According to PBEsol (partly with r²SCAN force constants) + T-matrix and Boltzmann transport, a Mn interstitial (Mn(i)) in 4H-SiC (4H polytype, +1 charge state, defect concentration 1×10²⁰ cm⁻³, free-carrier scattering neglected) (remark: the same calculation in r2SCAN missed its lab check on dopants that give free carriers; the defect's scattering is probably a little low) has an average rate of phonon scattering by defects at 2 THz of 0.38 ns⁻¹, an average rate of phonon scattering by defects at 3 THz of 2.1 ns⁻¹, an average rate of phonon scattering by defects at 4 THz of 7.3 ns⁻¹, an average rate of phonon scattering by defects at 6 THz of 46 ns⁻¹, an average rate of phonon scattering by defects at 8 THz of 120 ns⁻¹ and an average rate of phonon scattering by defects at 12 THz of 110 ns⁻¹. At the PBEsol (partly with r²SCAN force constants) + T-matrix and Boltzmann transport level, a W atom occupying a Ga lattice site (W(Ga)) in cubic GaP (defect density 1e20 cm-3, +1 charge state, 2 unpaired spins, electron-phonon scattering not included) (remark: the same calculation in r2SCAN missed its lab check on dopants that give free carriers; the defect's scattering is probably a little low; leaves out scattering by the defect's spin or reorientation; from a small supercell, whose images affect the defect strongly) shows an average rate of phonon scattering by defects at 0.5 THz of 0.038 ns⁻¹, an average rate of phonon scattering by defects at 1 THz of 0.78 ns⁻¹, an average rate of phonon scattering by defects at 1.5 THz of 7.2 ns⁻¹, an average rate of phonon scattering by defects at 2 THz of 68 ns⁻¹ and an average rate of phonon scattering by defects at 3 THz of 54 ns⁻¹. At the r²SCAN + T-matrix and Boltzmann transport level, a substitutional O atom (O(C)) in cubic diamond (C) (1 × 10²⁰ cm⁻³ defects in the -1 charge state, 1 unpaired electron each, excluding scattering by free carriers) (remark: this method missed its lab check on dopants that give free carriers; leaves out scattering by the defect's spin or reorientation; rough, as its spin state depends on the k-points) shows an average rate of phonon scattering by defects at 4 THz of 0.44 ns⁻¹, an average rate of phonon scattering by defects at 6 THz of 2.9 ns⁻¹, an average rate of phonon scattering by defects at 8 THz of 17 ns⁻¹, an average rate of phonon scattering by defects at 12 THz of 190 ns⁻¹, an average rate of phonon scattering by defects at 16 THz of 140 ns⁻¹ and an average rate of phonon scattering by defects at 24 THz of 110 ns⁻¹. According to HSE06 (partly with r²SCAN force constants) + T-matrix and Boltzmann transport, Cd on Mg's site in MgO (Fm-3m) (neutral, 1e20 defects/cm³) (remark: the same calculation in r2SCAN missed its lab check) has an average rate of phonon scattering by defects at 2 THz of 1.7 ns⁻¹, an average rate of phonon scattering by defects at 3 THz of 18 ns⁻¹, an average rate of phonon scattering by defects at 4 THz of 260 ns⁻¹, an average rate of phonon scattering by defects at 6 THz of 82 ns⁻¹, an average rate of phonon scattering by defects at 8 THz of 46 ns⁻¹ and an average rate of phonon scattering by defects at 12 THz of 130 ns⁻¹. At the r²SCAN + T-matrix and Boltzmann transport level, a Si atom occupying a B lattice site (Si(B)) in cubic BN (N_defect = 1e20 cm^-3, charge state +1, free-carrier scattering omitted) (remark: this method missed its lab check on dopants that give free carriers; the defect's scattering is probably a little low) shows an average rate of phonon scattering by defects at 3 THz of 0.060 ns⁻¹, an average rate of phonon scattering by defects at 4 THz of 0.20 ns⁻¹, an average rate of phonon scattering by defects at 6 THz of 1.3 ns⁻¹, an average rate of phonon scattering by defects at 8 THz of 6.3 ns⁻¹, an average rate of phonon scattering by defects at 12 THz of 130 ns⁻¹ and an average rate of phonon scattering by defects at 16 THz of 94 ns⁻¹. According to r²SCAN + T-matrix and Boltzmann transport, La on Al's site in α-Al2O3 (R-3c) (neutral, La relaxed off the site, 1e20 defects/cm³) (remark: this method missed its lab check) has an average rate of phonon scattering by defects at 2 THz of 2.7 ns⁻¹, an average rate of phonon scattering by defects at 3 THz of 44 ns⁻¹, an average rate of phonon scattering by defects at 4 THz of 340 ns⁻¹, an average rate of phonon scattering by defects at 6 THz of 130 ns⁻¹, an average rate of phonon scattering by defects at 8 THz of 150 ns⁻¹ and an average rate of phonon scattering by defects at 12 THz of 230 ns⁻¹. According to HSE06 (partly with r²SCAN force constants) + T-matrix and Boltzmann transport, a Cu interstitial (Cu(i)) in wurtzite ZnO (N_defect = 1e20 cm^-3, charge state +1, free-carrier scattering omitted) (remark: the same calculation in r2SCAN missed its lab check on dopants that give free carriers; the defect's scattering is probably a little low; the longest shear waves are probably too slow) has an average rate of phonon scattering by defects at 0.5 THz of 0.046 ns⁻¹ and an average rate of phonon scattering by defects at 1 THz of 0.52 ns⁻¹. At the HSE06 (partly with r²SCAN force constants) + T-matrix and Boltzmann transport level, F on O's site in monoclinic HfO2 (P21/c) (threefold O site, charge -1, no free-carrier scattering, 1e20 defects/cm³) (remark: the same calculation in r2SCAN missed its lab check on dopants that give free carriers; the defect's scattering is probably a little low; the change in the bonds probably reaches beyond the atoms calculated; the host's anharmonic force constants fit less well than usual) shows an average rate of phonon scattering by defects at 1.5 THz of 1.8 ns⁻¹, an average rate of phonon scattering by defects at 2 THz of 6.3 ns⁻¹, an average rate of phonon scattering by defects at 3 THz of 45 ns⁻¹, an average rate of phonon scattering by defects at 4 THz of 68 ns⁻¹, an average rate of phonon scattering by defects at 6 THz of 72 ns⁻¹ and an average rate of phonon scattering by defects at 8 THz of 90 ns⁻¹. According to HSE06 (partly with r²SCAN force constants) + T-matrix and Boltzmann transport, an O interstitial (O(i)) in zincblende GaAs (F-43m, No. 216) (N_defect = 1e20 cm^-3, charge state -2, free-carrier scattering omitted) (remark: the same calculation in r2SCAN missed its lab check on dopants that give free carriers; the defect's scattering is probably a little low) has an average rate of phonon scattering by defects at 0.5 THz of 0.061 ns⁻¹, an average rate of phonon scattering by defects at 1 THz of 1.2 ns⁻¹, an average rate of phonon scattering by defects at 1.5 THz of 9.9 ns⁻¹, an average rate of phonon scattering by defects at 2 THz of 83 ns⁻¹, an average rate of phonon scattering by defects at 3 THz of 67 ns⁻¹ and an average rate of phonon scattering by defects at 4 THz of 74 ns⁻¹. At the r²SCAN + T-matrix and Boltzmann transport level, a H interstitial (H(i)) in c-BP (N_defect = 1e20 cm^-3, charge state +1, free-carrier scattering omitted) (remark: this method missed its lab check on dopants that give free carriers; rough, as an atom is too loosely held to be harmonic; its structure depends on the supercell's size) shows an average rate of phonon scattering by defects at 1.5 THz of 0.061 ns⁻¹, an average rate of phonon scattering by defects at 2 THz of 0.22 ns⁻¹, an average rate of phonon scattering by defects at 3 THz of 2.6 ns⁻¹, an average rate of phonon scattering by defects at 4 THz of 16 ns⁻¹, an average rate of phonon scattering by defects at 6 THz of 83 ns⁻¹ and an average rate of phonon scattering by defects at 8 THz of 56 ns⁻¹. According to r²SCAN + T-matrix and Boltzmann transport, a C atom occupying a P lattice site (C(P)) in cubic AlP (N_defect = 1e20 cm^-3, charge state -1, free-carrier scattering omitted) (remark: this method missed its lab check on dopants that give free carriers; the defect's scattering is probably a little low) has an average rate of phonon scattering by defects at 1 THz of 0.035 ns⁻¹, an average rate of phonon scattering by defects at 1.5 THz of 0.21 ns⁻¹, an average rate of phonon scattering by defects at 2 THz of 0.86 ns⁻¹, an average rate of phonon scattering by defects at 3 THz of 6.9 ns⁻¹, an average rate of phonon scattering by defects at 4 THz of 35 ns⁻¹ and an average rate of phonon scattering by defects at 6 THz of 130 ns⁻¹. At the PBEsol (partly with r²SCAN force constants) + T-matrix and Boltzmann transport level, a Co atom occupying a Ga lattice site (Co(Ga)) in monoclinic Ga2O3 (1 × 10²⁰ charge-neutral defects per cm³ on octahedral gallium sites) (remark: the same calculation in r2SCAN missed its lab check) shows an average rate of phonon scattering by defects at 1.5 THz of 0.44 ns⁻¹, an average rate of phonon scattering by defects at 2 THz of 1.7 ns⁻¹, an average rate of phonon scattering by defects at 3 THz of 5.9 ns⁻¹, an average rate of phonon scattering by defects at 4 THz of 25 ns⁻¹ and an average rate of phonon scattering by defects at 6 THz of 58 ns⁻¹. At the PBEsol (partly with r²SCAN force constants) + T-matrix and Boltzmann transport level, F on O's site in wurtzite BeO (P63mc) (charge +1, no free-carrier scattering, 1e20 defects/cm³) (remark: the same calculation in r2SCAN missed its lab check on dopants that give free carriers; the defect's scattering is probably a little low) shows an average rate of phonon scattering by defects at 3 THz of 0.23 ns⁻¹, an average rate of phonon scattering by defects at 4 THz of 0.78 ns⁻¹, an average rate of phonon scattering by defects at 6 THz of 7.5 ns⁻¹, an average rate of phonon scattering by defects at 8 THz of 53 ns⁻¹, an average rate of phonon scattering by defects at 12 THz of 56 ns⁻¹ and an average rate of phonon scattering by defects at 16 THz of 44 ns⁻¹. According to r²SCAN + T-matrix and Boltzmann transport, a Ru atom occupying a Si lattice site (Ru(Si)) in zincblende Ge0.5Si0.5 (F-43m, No. 216) (ordered host, 1×10²⁰ defects per cm³ in charge state 0) (remark: this method missed its lab check; the real, disordered material conducts heat much less well) has an average rate of phonon scattering by defects at 0.5 THz of 0.014 ns⁻¹, an average rate of phonon scattering by defects at 1 THz of 0.26 ns⁻¹, an average rate of phonon scattering by defects at 1.5 THz of 2.1 ns⁻¹, an average rate of phonon scattering by defects at 2 THz of 25 ns⁻¹, an average rate of phonon scattering by defects at 3 THz of 70 ns⁻¹ and an average rate of phonon scattering by defects at 4 THz of 54 ns⁻¹. According to PBEsol (partly with r²SCAN force constants) + T-matrix and Boltzmann transport, interstitial W in wurtzite AlN (P63mc) (neutral, 1e20 defects/cm³) (remark: the same calculation in r2SCAN missed its lab check; from a small supercell, whose images affect the defect strongly) has an average rate of phonon scattering by defects at 2 THz of 8.9 ns⁻¹, an average rate of phonon scattering by defects at 3 THz of 72 ns⁻¹, an average rate of phonon scattering by defects at 4 THz of 270 ns⁻¹, an average rate of phonon scattering by defects at 6 THz of 250 ns⁻¹, an average rate of phonon scattering by defects at 8 THz of 210 ns⁻¹ and an average rate of phonon scattering by defects at 12 THz of 250 ns⁻¹. At the r²SCAN + T-matrix and Boltzmann transport level, an Ag atom occupying an In lattice site (Ag(In)) in bixbyite In2O3 (Ia-3, No. 206) (In site with C2 symmetry, neutral charge state, defect concentration 1 × 10²⁰ cm⁻³) (remark: this method missed its lab check; the change in the bonds probably reaches beyond the atoms calculated) shows an average rate of phonon scattering by defects at 0.5 THz of 0.015 ns⁻¹, an average rate of phonon scattering by defects at 1 THz of 0.21 ns⁻¹, an average rate of phonon scattering by defects at 1.5 THz of 1.1 ns⁻¹, an average rate of phonon scattering by defects at 2 THz of 3.8 ns⁻¹, an average rate of phonon scattering by defects at 3 THz of 18 ns⁻¹ and an average rate of phonon scattering by defects at 4 THz of 30 ns⁻¹. At the r²SCAN + T-matrix and Boltzmann transport level, a Co atom occupying a B lattice site (Co(B)) in cubic BAs (F-43m, No. 216) (defect density 1e20 cm-3, -1 charge state, 3 unpaired spins, electron-phonon scattering not included) (remark: this method missed its lab check on dopants that give free carriers; leaves out scattering by the defect's spin or reorientation) shows an average rate of phonon scattering by defects at 1.5 THz of 0.32 ns⁻¹, an average rate of phonon scattering by defects at 2 THz of 1.2 ns⁻¹, an average rate of phonon scattering by defects at 3 THz of 15 ns⁻¹, an average rate of phonon scattering by defects at 4 THz of 150 ns⁻¹, an average rate of phonon scattering by defects at 6 THz of 62 ns⁻¹ and an average rate of phonon scattering by defects at 8 THz of 35 ns⁻¹. According to HSE06 (partly with r²SCAN force constants) + T-matrix and Boltzmann transport, a substitutional Gd atom (Gd(Si)) in diamond cubic Si (charge state +1, off-center Gd, free-carrier scattering neglected, defect concentration 1×10²⁰ cm⁻³) (remark: the same calculation in r2SCAN missed its lab check on dopants that give free carriers; from a small supercell, whose images affect the defect strongly) has an average rate of phonon scattering by defects at 1 THz of 2.0 ns⁻¹, an average rate of phonon scattering by defects at 1.5 THz of 190 ns⁻¹, an average rate of phonon scattering by defects at 2 THz of 190 ns⁻¹, an average rate of phonon scattering by defects at 3 THz of 83 ns⁻¹, an average rate of phonon scattering by defects at 4 THz of 190 ns⁻¹ and an average rate of phonon scattering by defects at 6 THz of 170 ns⁻¹.